Ba2Bi2O2Te3 (space group C2/m)
functional: r²SCAN+rVV10
bulk modulus: 37 GPa

Sc2Mg (space group Cmcm)
functional: r²SCAN
bulk modulus: 51 GPa

VTi4N4 (space group I4/m, tetragonal)
functional: r²SCAN
bulk modulus: 226 GPa

ScAsS4 (space group P-1, triclinic)
functional: r²SCAN+rVV10
bulk modulus: 23 GPa